Simulation summary

formula, space group, system, method, formation energy [eV], measured
SnGeO₂, "P4/nmm, No. 129", "neutral Sn vacancy (V_Sn), supercell size: 32 atoms, reference: pure elements", rVV10, 3.31, -
wurtzite AlN, P63mc, "neutral O interstitial, 36-atom cell, Al-rich", MACE-MPA-0 (machine-learned potential), 1.29, -
Li2AgSn, Fm-3m, "neutral Ag-on-Sn antisite, 32-atom cell, from the pure elements", DFT (PBEsol), 0.38, -
SnSiO₄, "C222₁, No. 20", "neutral interstitial Cu (Cuᵢ), supercell size: 24 atoms, reference: pure elements", DFT (PBEsol), 1.78, -
diamond-cubic Ge, "Fd3̄m, No. 227", "neutral monovacancy (V_Ge), supercell size: 32 atoms, reference: pure elements", GFN1-xTB (tight binding), 1.07, "Ge (Fd-3m): vacancy formation energy = 192.9 kJ/mol, or 1.999 eV"
Nb₂SSe₃, "P6̄m2, No. 187", "neutral antisite S on the Se sublattice (S_Se) (site 1 of 3), supercell size: 36 atoms, reference: pure elements", PBE+D3(BJ), -0.46, -
TaNbCN, "Pmm2, No. 25", "neutral interstitial O (Oᵢ), supercell size: 32 atoms, reference: pure elements", DFT (r2SCAN), -0.38, -
YNbO4, P21, "neutral Nb vacancy, 24-atom cell, from the pure elements", SevenNet-l3i5 (machine-learned potential), 13.63, -